[Te(C$_{3}$H$_{2}$O$_{4}$)(OH)$_{5}$]⁻(aq), octahedral, singlet, ligand bound by 1 carboxyl O; ligand, in any protonation state: malonate by ωB97M-V/SMD//B3LYP-D4 with no outer waters => WBI(Te–O_carboxyl) 0.43, minimum Te–OH Wiberg bond order 0.61, greatest Wiberg bond index from Te to a hydroxido ligand 0.68